DFT results

ordered CrSe$_{0.25}$S$_{1.75}$ (space group Cm, #8); LDA (remark: doubtful: it includes the strain energy of another functional's geometry); energy of mixing from CrS2 and CrSe2 in the P63/mmc structure 2.144 meV/atom